{"compound": "beta-Ga2O3", "system": "N(O)–V(O) complex, charge +2, spin 1/2, on the O site with 4 Ga at a mean 2.01 Å and the O site with 3 Ga at a mean 1.87 Å, about C1 symmetry, nucleus: N with 3 Ga at 1.89 to 1.93 Å, part of the defect and with the most spin", "method": "PBEsol on HSE06 geometries", "¹⁴N isotropic hyperfine coupling constant [MHz]": 28.1, "¹⁴N anisotropic hyperfine constant b (A∥ = a + 2b) [MHz]": 37.1, "¹⁴N quadrupole coupling constant e²qQ/h [MHz]": 3.27, "net spin within the atom's Voronoi cell [electrons]": 0.789}
{"compound": "zinc-blende-type ZnO alloyed with Na and Al at cation fractions of 16.7% and 16.7%, respectively", "system": "fully relaxed, single Zn32Na8Al8O48 SQS", "method": "r2SCAN+rVV10", "mean Bader charge on Zn atoms [e]": 1.27, "mean Bader charge on Al atoms [e]": 2.56, "mean Bader charge on Na atoms [e]": 0.85, "mean Bader charge on O atoms [e]": -1.42}
{"compound": "SiH3(NiPr2) on am-SiO2 with a surface OH concentration of 4.1×10¹⁴ cm⁻²", "system": "coverage 0.69 per nm², reacted: split into SiC6H16N (on O) and H (on Si), 1 Si-H bond opened", "method": "r2SCAN+rVV10", "remark": "this method missed its lab check; one small patch, and a learned potential made the glass; the surface is metastable, as it has a lower form; other products may be lower", "reactive adsorption energy E_ads vs. gas-phase adsorbate (more negative = stronger binding) [eV]": -1.67}
{"compound": "clean (110) surface of molybdenum", "system": "reaction MoO2Cl2 → MoO2Cl* + Cl* at a full inhibitor layer of methanethiol (bound by MeSH → CH3S* + ½ H2; 7.8 per nm²), less one molecule per cell,, 1.54 nm² supercell", "method": "r2SCAN+rVV10", "atoms-in-molecules (AIM) charge of the reacting Cl atom at the transition state [e]": -0.69}
{"compound": "low-density amorphous InGaZnO4 (5.53 g/cm³)", "system": "In atom (bonded to 5 O at 2.06 to 2.36 Å), melt-quench model no. 8, without defects", "method": "r²SCAN", "remark": "such values missed their lab check, which had only other elements; a learned potential made the glass", "¹¹⁵In NMR quadrupolar coupling parameter C_Q [MHz]": 471, "quadrupolar asymmetry parameter ηQ": 0.34}
{"compound": "gaseous CrO2Cl(NH2)⁻", "system": "doublet, anion of: amidochlorodioxochromium", "method": "ωB97X-D3(BJ)", "zero-point energy correction [eV]": 0.901, "smallest harmonic wavenumber [cm-1]": 127, "highest vibrational frequency in the harmonic approximation [cm-1]": 3610}
{"compound": "parallel InSe bilayer at 50% of the interlayer displacement from AbbA BccB to AbbA CaaC stacking", "system": "compressed along the stacking direction at 1 GPa, stacking written bottom first, anions in caps", "method": "optB86b-vdW", "remark": "not checked against measurements; sensitive to the choice of valence shells", "energy (enthalpy) relative to AbbA BccB stacking [meV per unit cell]": 32.01, "vertical separation between the closest atomic planes of neighboring layers [Å]": 2.974}
{"compound": "Cl/Ge(111) at a coverage of one Cl on every top-layer Ge atom", "system": "etch step (*Ge)3GeCl + H2O(g) + H2O(g) → (*Ge)3Ge(OH) + HCl(g) + H2O(g) (H2O replacing Cl, with a second H2O as the proton's relay), 1.25 nm² surface cell", "method": "HSE06-D3(BJ)//r2SCAN+rVV10", "remark": "r2SCAN+rVV10 missed its lab check on barriers; a lower path may exist", "E(TS) − E(adsorbed reactants) [eV]": 0.92, "TS energy relative to isolated reactants [eV]": 0.48, "Ea,rev (from adsorbed products) [eV]": 0.53, "ΔE_overall (maximum of later-state minus earlier-state energy, incl. desorption) [eV]": 1.06}
{"compound": "vacancy-compensated Al-doped Pca2₁ ZrO2 (Al on 6.25% of cation sites, vacancies on 1.56% of O sites) with the dopants filling adjacent cation planes normal to b in turn", "system": "unstressed Zr30Al2O63 supercell, single-domain, long axis labelled 1, positive 3 along the polarization relative to the fluorite parent phase", "method": "LDA", "remark": "not checked against measurements", "elastic stiffness constant C11 [GPa]": 343, "elastic stiffness constant C22 [GPa]": 385, "elastic stiffness constant C33 [GPa]": 383, "elastic stiffness constant C23 [GPa]": 131, "elastic stiffness constant C13 [GPa]": 115, "elastic stiffness constant C12 [GPa]": 145}
{"compound": "Ti(NH)Cl4 adsorbed on N/Ti-terminated TiN(100)", "method": "optB88-vdW//rev-vdW-DF2", "remark": "the same calculation in rev-vdW-DF2 missed its lab check", "formation energy taking Ti(s), HCl(g), NH3(g) and H2(g) as the reference states [eV]": -8.89}
{"compound": "gas-phase dissociative ionization e⁻ + Hf(MeCp)(NMe2) → Hf(MeCp) + NMe2⁺ + 2 e⁻", "method": "r2SCAN-D4//ωB97X-D3(BJ)", "remark": "not checked against measurements; a ground state's spin is unsure; the ion is taken intact, though it has a lower isomer", "thermodynamic threshold energy at 0 K [eV]": 12.36}
{"compound": "sinoite (Si2N2O)", "system": "Sn(Si) defect, charge -1, spin 1/2, about C1 symmetry, nucleus: Si with 1 O at 1.61 Å and 3 N at 1.66 to 1.75 Å, 3.07 Å from the atom with the most spin", "method": "HSE06", "remark": "this charge is never the stable one; the isotropic part lacks core polarization", "²⁹Si a_iso [MHz]": 5.59, "anisotropic ²⁹Si hyperfine constant b (A∥ = a + 2b) [MHz]": -1.41}
{"compound": "monoclinic HfO2", "system": "Nb(Hf)–V(O) complex, 4-coordinate O site, mean O–Hf bond length 2.20 Å, spin-only moments 0 μB (charge +1) and 1 μB (charge 0)", "method": "r²SCAN", "remark": "such energies were too low in their lab check", "vertical transition energy for radiative electron capture, initial charge state +1 [eV]": 0.62, "vertical defect-to-conduction-band transition energy, initial charge 0 [eV]": 2.20}
{"compound": "gaseous Si(tBu)F3", "system": "name: (tert-butyl)trifluorosilane", "method": "ωB97X-D3(BJ)", "zero-point energy correction [eV]": 3.594}
{"compound": "cyclo[C(C(C)(CH))CHCHCCHCH] adsorbate on the (10-11) surface of ruthenium", "method": "optB88-vdW//rev-vdW-DF2", "remark": "the same calculation in rev-vdW-DF2 missed its lab check", "E_form using CH4 gas and H2 gas as references [eV]": 8.39}
{"compound": "formation of H⁺ and SiH3CH by cleavage of the rearranged molecular ion CH2SiH3⁺ in the gas phase", "system": "parent molecule: silylmethyl radical", "method": "ωB97M-V//ωB97X-D3(BJ)", "remark": "not checked against measurements", "D(0 K) [eV]": 10.97}